First-principles data

BiGeTe3 (R-3)
functional: HSE06+D3
calculated least direct gap: 0.62 eV
calculated band gap with spin-orbit coupling: 0.12 eV
density: 7.05 g/cm³
energy above competing phases: -9 meV/atom

TaSbO4 (P-1)
functional: r²SCAN
net magnetic moment: 0.0 μB/atom

Zn3Pt2La3 (Cmcm)
functional: r²SCAN
shear modulus: 16 GPa
Young's modulus: 43 GPa

strontium metaniobate (SrNb2O6) (P21/c), gap: HSE06, wavelength: 589, thickness: 500
functional: r2SCAN with independent particles and HSE06's gap
spread of the onset of absorption between polarisations: 0.28 eV
absorption coefficient at 589 nm: 0.00 per μm
limiting solar efficiency of a film 500 nm thick: 0.0 %
electronic permittivity by independent particles: 4.55
Abbe number: 25.9

praseodymium indate (PrInO3) (Pnma)
functional: r²SCAN
density: 7.27 g/cm³
energy above competing phases: -32 meV/atom

WTaB2 (013) (Amm2)
functional: r²SCAN
surface energy: 3.0 J/m2

Sn6Rh4Sm (I-42m)
functional: r²SCAN
volume: 21 Å³/atom

NdCrO3 (Pnma)
functional: r2SCAN+U+rVV10
remark: 4f moments left out
net magnetic moment: 0.0 μB/atom

ZrMn6GaGe5 (P-6m2)
functional: r²SCAN
net magnetic moment: 0.0 μB/atom

PtBrCl (R-3m)
functional: r2SCAN+rVV10
bulk modulus: 17 GPa

Ta2Bi4O11 (P-1)
functional: an optimally tuned hybrid (PBE-based)
tuned share of exact exchange at short range: 21.8 %
spread of the Wannier function that it's tuned on: 1.17 Å²

AlFe3Sc2 (P63/mmc)
functional: r²SCAN
density: 5.15 g/cm³
energy above competing phases: 10 meV/atom
cohesive energy: 4.53 eV/atom
states at Fermi level: 0.67 per eV per atom

MnTi3Se6 (R-3)
functional: r2SCAN+rVV10
elongation of the equilibrium shape: 1
flatness of the equilibrium shape: 1.16
share of the equilibrium shape on its main form of face: 42 %
mean surface energy of the equilibrium shape: 0.61 J/m²
formation energy of a 5 nm particle: -1.176 eV per atom
sphericity of the equilibrium shape: 0.91

GaHgSbTe (R3m)
functional: r2SCAN+rVV10
formation energy: -0.2 eV/atom

TbMnO4 (I41/amd), (100) surface
functional: r2SCAN+U
surface energy: 0.6 J/m2

VAl2O5 (Cmcm), double counting: following, kelvin: 600
functional: PBEsol+DMFT at 600 K
magnetic ions' share of the states at the poorer edge of the gap by DMFT, taken as 0 if there is no gap or a wide band sets it: 82 %

CoFe6Ge (R-3m)
functional: r2SCAN+rVV10
formation energy: -0.1 eV/atom

YHf3N4 (Cmmm)
functional: r²SCAN
remark: with spin-orbit coupling
energy above competing phases: 41 meV/atom

Ba2GeSe4 (P21/m)
functional: HSE
calculated band gap: 2.4 eV

calcium acid pyrophosphate (CaH2P2O7) (C2/c)
functional: HSE
calculated least direct gap: 7.72 eV

RuBe3 (I4/mmm), (101) surface
functional: r²SCAN
surface energy: 2.6 J/m2

Li12Ag6In (R-3), (02-21) surface
functional: r²SCAN
surface energy: 0.7 J/m2

Pd6MnNb (P4/mmm)
functional: r²SCAN
elongation of the equilibrium shape: 1
flatness of the equilibrium shape: 1.13
mean surface energy of the equilibrium shape: 1.848 J/m²
formation energy of a 5 nm particle: -0.231 eV per atom
sphericity of the equilibrium shape: 0.95

TiSi (Fm-3m)
functional: r²SCAN
volume: 16 Å³/atom

Bi6TeO12 (R-3)
functional: r²SCAN
shear modulus: 26 GPa
Young's modulus: 69 GPa

ZrGeTe3 (C2/m)
functional: r2SCAN+rVV10
volume: 31 Å³/atom

MnFeSn4 (I422)
functional: r²SCAN
formation energy: 0.1 eV/atom

Pt2Ni12Si7 (P-6)
functional: GGA-PBEsol
net magnetic moment: 0.0 μB/atom

Sc3SbTe3 (I4132), Ni interstitial defect
functional: r2SCAN+rVV10
binding energy of one added Ni atom: 0.10 eV
volume that one added Ni atom takes up: 11.0 Å³
change of the cell's net moment with one Ni atom added: 0.00 μB

GdMn3V4O12 (Im-3)
functional: r²SCAN
volume: 10 Å³/atom

BiScSe3 (R3m)
functional: vdW-DF3-opt2
volume: 26 Å³/atom

Si2BP (I-42d), (112) surface
functional: DD-RSH-CAM, as a correction to r2SCAN+rVV10
remark: about 0.5 eV less on a face of like energy
electron affinity by DD-RSH-CAM: 4.58 eV
ionisation energy by DD-RSH-CAM at the most stable face: 5.49 eV